First-principles data

1. hexagonal Mg₃Sc₃Rh₂ (P6̄2m, No. 189), neutral scandium antisite on the magnesium site, relative to the pure elements, supercell of 24 atoms: r2SCAN+SOC (remark: doubtful: it includes the strain energy of another functional's geometry) formation energy E_f 0.24 eV
2. monoclinic HgZn₂S₃ (P2₁, No. 4), silver replacing mercury, on 1 of 4 sublattice sites: HSE06 (remark: doubtful: it includes the strain energy of another functional's geometry) substitution energy E_sub 1.19 eV